First-principles data

crystal; space group; case; theory; result
InLa2Te; Cmcm; -; Boltzmann equation in the hybrid HSE06; "κ_C/(κ_P + κ_C) at 300 K (phonon BTE, HSE06) 2.42 %; average phonon linewidth-to-frequency ratio at 300 K from the Boltzmann transport equation with HSE06 0.85 %"
IrMnO4; I4_1md; -; DFT-r2SCAN; formation energy from the elements -1.46 eV/atom
TiSi; Fm-3m; (100) surface plane; DFT-r2SCAN; surface energy σ 1.01 J m-2
SbS2; P2_1; (21-2) surface plane; r2SCAN+rVV10; surface energy σ 0.30 J m-2